Simulation summary

With r2SCAN, we obtain for an O atom (bonded to 3 In; 1.77 Å from the defect) at interstitial H (charge -1; as a hydroxyl; nearest metals Ga at 2.4 Å, In at 2.5 Å, In at 2.8 Å, In at 3.2 Å and Zn at 3.3 Å) in a-InGaZnO4 model prepared by cooling at 3 K/ps (remark: not checked against measurements; a learned potential made the glass; it may ionize in a larger cell; metals trap two of the electrons, and in HSE06 such forms are almost never as stable as charge +1; includes a lasting rearrangement of the glass; without the cell's charged background, about 0.2 eV higher per unit of positive charge; with the core hole its sign may differ) an initial-state O 1s core-level binding energy shift relative to the O average in the defect-free film of -0.13 eV and an O 1s binding energy shift in the initial-state approximation, relative to the same atom without the defect of 0.53 eV.